First-principles data

According to PBEsol, Zr4MnCu in P4/mmm, #123 has a calculated bandgap of 0.00 eV. At the HISS level, Y5O7 in C2/m (+4.5% uniaxial strain along [010], other dimensions held) shows a calculated bandgap of 0.00 eV. According to SOGGA, VAg5 in P2/m, #10 (at 6 GPa) has a calculated bandgap of 0.00 eV. According to MS2, Ga3Al3N5As in Pmm2, #25 has a calculated bandgap of 0.00 eV. At the GLLB-SC level, C4H5N3O2 in P1 shows a calculated bandgap of 3.20 eV. At the r2SCAN0 level, chalcopyrite zinc germanium phosphide in I-42d, #122 shows a calculated bandgap of 2.75 eV. Experimentally, it has a band gap of 2.2 eV. According to HSEsol, C4H12AuN2O6 in C2/c, #15 has a calculated bandgap of 0.00 eV. According to HSEsol+SOC, ZnN2 in C2/m (on the lattice of HgN2) has a calculated bandgap of 0.62 eV. According to DSH, Fr2NiF6 in Fm-3m, #225 (-0.75% biaxial strain in the (001) plane) has a calculated bandgap of 8.14 eV. According to rev-vdW-DF2, SnTiBr6 in C2/m has a calculated bandgap of 0.71 eV. According to HSE06, cesium lead iodide in Cmcm, #63 has a calculated bandgap of 3.09 eV. According to CAM-B3LYP, RbHgNO3Cl2 in P6_3/mmc, #194 (on the lattice of CsHgNO3Cl2) has a calculated bandgap of 8.24 eV. At the HSE06 level, W3NP in I4/mcm, #140 shows a calculated bandgap of 0.00 eV. According to MGGAC, ReFeGe in P63/mmc has a calculated bandgap of 0.00 eV. At the r2SCAN level, BaAgNiAl5 in Imm2 shows a calculated bandgap of 0.00 eV. At the M06-HF level, InGa2TeSe2 in P3m1, #156 (at 2 GPa) shows a calculated bandgap of 5.26 eV.